Computed values

At the DFT (PBEsol) level, Na(Hf) in AlB2-type HfB2 [P6/mmm] (1 in 8) shows a substitution energy of 4.9 eV.
At the HSE06 hybrid DFT level, a (110) film of Bi2 In1 Y1 (about 9 Å thick, with Sc for the outermost Y) shows a work function of 4.0 eV.
At the PBEsol+DMFT level, H(O) (site 7 of 7) in Mo2 O9 Zn3 [P21/m] (1 in 18) shows a largest lasting moment of a d shell in the paramagnet of 0.898 μB and a largest instantaneous moment of a d shell of 1.697 μB.
At the DFT (PBEsol) level, Sb1 Se2 Tl1 [P1] shows a calculated widest gap near the Fermi level of 0.368 eV and a calculated gap between filled and empty levels of 0.368 eV. In experiments on Sb1 Se2 Tl1 (monoclinic, P21), the band gap is 0.82 eV (single crystal).
According to SCAN+rVV10, the (100) surface of BaZnIn3 [I4mm] (9.4 Å film) (remark: doubtful: it includes the strain energy of another functional's geometry) has a surface energy of 0.8 J/m2.
At the r2SCAN meta-GGA level, Fe(Al) in γ-TiAl [P4/mmm] (12.5% Fe) (remark: doubtful: the cells may be in different spin or electronic states, so their differences needn't come from the stated change) shows a density of states within about 0.4 eV of the Fermi level of 0.654 states/eV per atom.
According to PET-OMAD-S (machine-learned potential), Pt7Zn2 [P-31m] has a formation energy of -0.3 eV/atom.
At the v2-sregTM level, UOs3B2 [P6/mmm] shows a density of states within about 0.4 eV of the Fermi level of 0.671 states/eV per atom, a spin polarisation near the Fermi level of 18.79 % and a largest spin moment on one atom of 1.377 μB.